formula  system  method  remark  E<sub>B</sub>(Ta 4f7/2) (E<sub>F</sub> = 0, calibrated to one experimental line) [eV]
structurally distorted (100)-oriented cubic TaN with a bare surface  surface Ta atom (bonded to 5 N, and to 2 C of the adsorbate; 0.6 Å below the adsorbate-free surface's top heavy atom) beside intact adsorbed aniline, 0.65 nm⁻² coverage  RPBE ΔSCF on r2SCAN+rVV10 geometries  its lab check passed, but had no case like this; the thin slab distorts; the surface is metastable, as it has a lower form; the slab is probably too thin, so it may be 0.4 eV off; its calibration, in a metal, may not carry over  23.68